First-principles data

compound	space group	system	method	remark	substitution energy E_sub [eV]
thallium tin chloride TlSnCl3	R-3	tin-site indium, 1 out of 6	LDA	doubtful: it includes the strain energy of another functional's geometry	0.76
barium iridium oxide Ba2Ir3O8	C2/m	oxygen-site nitrogen (site 2 of 3), 1 out of 16	SevenNet-0 (machine-learned potential)	-	3.21
barium cadmium antimonide Ba2Cd2Sb3	C2/m	cadmium-site zinc (site 1 of 2), 1 out of 8	PBEsol+D3(BJ)	doubtful: it includes the strain energy of another functional's geometry	0.32
D019 WIr3	-	iridium-site iron, 1 out of 18	r2SCAN	-	0.42